compound	space group	system	functional	hydrostatic tensile stress at a mean linear strain of 0.8% [GPa]	hydrostatic tensile stress at a mean linear strain of 2% [GPa]	hydrostatic tensile stress at a mean linear strain of 4% [GPa]	hydrostatic tensile stress at a mean linear strain of 6% [GPa]	hydrostatic tensile stress at a mean linear strain of 8% [GPa]	hydrostatic tensile stress at a mean linear strain of 10% [GPa]
CdTe	F-43m	in hydrostatic tension	RPBE	0.68	1.56	2.69	3.48	4.00	4.33